Computed values

r2SCAN meta-GGA gives triclinic Hf14O32TaZr in No. 1 a bulk modulus of 216 GPa.